First-principles data

* near-interfacial V_O in an amorphous ZrO₂/Al₂O₃ bilayer, both layers amorphous, 5.4 Å into the a-ZrO₂ from interface 1: HISS (remark: one site in one model; a metastable level in HSE06; the same calculation in HSE06 missed its lab check) trap energy ET − EV for the +1/0 transition, with respect to the a-ZrO₂ valence band 4.59 eV